Simulation summary

HISS run on substitutional nitrogen impurity (N_O) in amorphous InGaZnO4, at an O site with original In–O bond lengths of 2.05, 2.06 and 2.12 Å (remark: a learned potential made the glass; not checked against measurements, and a related check on crystals missed; one site in one model) finished: energy of reaction of ½N2 with the oxygen vacancy of charge 0 to give a filled site of charge -1 (Fermi level at the bottom of the conduction band, negative if energetically favourable) = 0.06 eV, energy of reaction of ½N2 with the oxygen vacancy of charge +2 to give a filled site of charge -1 (Fermi level at the bottom of the conduction band, negative if energetically favourable) = -0.19 eV
rev-vdW-DF2 run on amorphous SiO2 surface with 4.1 OH groups per nm², band of the N-C stretch of CH3 bonded to N (mixed with the N-C stretch of CH2 bonded to C and N; skeletal bend at Hf bonded to three N and O; the 2nd highest in wavenumber of 3 such; one mode per cell) at the reacting site after the step O-H* + Hf(NEtMe)4 → O-Hf(NEtMe)3* + HNEtMe, 1.5 nm² supercell (remark: not checked against measurements; one small patch, and a learned potential made the glass; the product may have lower forms) finished: out-of-plane IR intensity per cell = 0.8 km/mol